DFT results

monoclinic LaIn2BiTe4 (P2/m, no. 10), +3.6% biaxial strain in the (001) plane
functional: PBEsol
remark: without LO-TO splitting
highest optical phonon frequency at Γ: 125 cm-1